AMSET without the carriers' screening of phonons (r²SCAN's bands fitted to HSE06's, with spin-orbit coupling) gives KBaBiUO7 [Imma] (temperature: 900, bands: hse06, carriers: electrons, doping: 19) an n-type carrier mobility at 900 K computed with AMSET of 1 cm²/(V s), an electron mobility μ_e at 900 K along the second-highest-mobility axis (AMSET) of 0.0 cm²/(V s), a fraction of electron scattering due to polar phonons in the pure crystal at 900 K of 94 %, an electron POP scattering rate at 900 K (undoped crystal) of 978.3 per ps, an electron drift mobility μ computed using AMSET at a carrier density of 10¹⁹ cm⁻³ and 900 K of 1 cm²/(V s) and an n-type electrical conductivity from AMSET at a carrier density of 10¹⁹ cm⁻³ and T = 900 K of 1 S/cm.

r2SCAN meta-GGA predicts that Ni2BeZn [P4/mmm] has an electron-phonon resistivity at 300 K of 4.4 micro-ohm cm.

HSE06 hybrid DFT gives GaYLuSbO7 [Imma] a calculated smallest valence-to-conduction band separation at the same k-point of 4.37 eV.

r2SCAN meta-GGA predicts that HfSi [F-43m] has a calculated Kane parameter E_p for the transition across the lowest direct bandgap of 0.12 eV.

r2SCAN meta-GGA predicts that Ag2CaS2 [P-3m1] has a D_calc of 5.13 g/cc, an energy above the convex hull of competing phases of 21 meV/atom and an E_coh of 3.78 eV atom⁻¹.

r²SCAN+rVV10 predicts that CuPS [P61] has a bulk elastic modulus of 94 GPa.

r2SCAN meta-GGA gives Na4Fe3NiAs4 [P-42m] a D_calc of 4.63 g/cc, an energy above the convex hull of competing phases of 3 meV/atom and an E_coh of 3.28 eV atom⁻¹.

r2SCAN meta-GGA predicts that AlBeSiO3N [P63/m] has an aa component of the lattice thermal conductivity tensor at 300 K (BTE with r2SCAN force constants) of 24.92 W/(m K), a phonon thermal conductivity along b at 300 K from r²SCAN Boltzmann transport calculations of 24.92 W/(m K), a lattice thermal conductivity along the c axis at 300 K (BTE, r2SCAN) of 97.97 W/(m K), a phonon MFP at 50% of cumulative κ_L at 300 K from the Boltzmann transport equation with r2SCAN of 106.1 nm, a mean κ_lat at 300 K with no phonon–isotope scattering (r2SCAN phonon BTE) of 49.60 W/(m K) and a Γ_4ph/Γ_total of heat-carrying phonons at 300 K (r2SCAN, BTE) of 3.0 %.

TASK gives brownmillerite Sr2In2O5 [Ima2] an excess of the minimum direct energy gap over E_g (DFT, TASK functional) of 0.00 eV.

r2SCAN meta-GGA predicts that Ti2ScB2N2 [P63/mmc] has a D_calc of 4.73 g/cc, an energy above the convex hull of competing phases of 50 meV/atom, an E_coh of 6.66 eV atom⁻¹ and a Fermi-level density of states of 0.30 per eV per atom.

DFT (PBEsol) predicts that Sn4Pa [P4/mmm] has an atomic volume of 25.1 A^3/atom.

HSE06 hybrid DFT predicts that SnHf2O6 [Pbcn] has a calculated smallest valence-to-conduction band separation at the same k-point of 5.22 eV, a D_calc of 8.71 g/cc and an energy above the convex hull of competing phases of 31 meV/atom.

HSE06 hybrid DFT gives W2Al3Na3O12 [Ia-3d] a calculated E_gap of 4.60 eV.

Meep, on r²SCAN with the gap of HSE06 predicts that Co2Fe19Ta19Zr2Sr8Sb21S8 [P3m1] has an extinction ratio of the wire grid at 365 nm of 40.6 dB and a wire-grid transmission for the passed polarisation at 365 nm of 63 %.

r2SCAN meta-GGA gives CsHf3Bi4Sb [P6/mmm] a bulk elastic modulus of 27 GPa.

r2SCAN meta-GGA predicts that TaNiN2 [C2/m] has a shear modulus G of 62 GPa and a Young's modulus of elasticity of 170 GPa.